Calculated properties

compound & space group & system & functional & result \\
\hline
rhombohedral MgZn$_2$S$_3$ & R3m, rhombohedral & - & HSE06 & calculated direct gap E$_g$,dir 3.614 eV \\
tetragonal HfNb$_3$N$_4$ & I4/mmm, tetragonal & - & r²SCAN & cell volume per atom 11.0 A^3/atom \\
AgLi2LaP2 & P-3m1 & -1.5% uniaxial strain along [0001] & evGW0@r2SCAN & calculated band gap E$_g$ 0.71 eV \\
tetragonal ordered Ir$_3$Si$_{0.5}$Ge$_{0.5}$ & I$\bar{4}$2m, tetragonal & - & PBEsol & speed of sound (longitudinal, polycrystalline) 5.107 km s⁻¹; speed of sound (shear waves, polycrystal) 2.592 km s⁻¹; θ$_D$ from elastic constants 360.1 K \\